## Ag2Sn2SiGeSe8 (space group C2)
r2SCAN meta-GGA results
volume per atom: 29 Å³/atom

## Fe3Co3Ni4 (space group P3m1)
r2SCAN meta-GGA results
volume per atom: 11 Å³/atom

## Ba2Au6Tl5Pb (space group Pm)
PET-MAD-S 1.6 (machine-learned potential) results
volume per atom: 27 Å³/atom

## AgAlPbSe4 (space group I-4)
DFT (PBEsol) results
volume per atom: 27 Å³/atom

## Zr4AuIn3 (space group P4/mmm)
HSE06 hybrid DFT results
volume per atom: 21 Å³/atom

## Hf2Ti2PdCu (space group Cmmm)
DFT (PBEsol) results
volume per atom: 17 Å³/atom

## BiAsSe3 (space group P21/m)
AM05 results
volume per atom: 28 Å³/atom

## In5GaTe8 (space group I-4), +1.5% uniaxial strain along [001]
PET-MAD-S 1.6 (machine-learned potential) results
volume per atom: 33 Å³/atom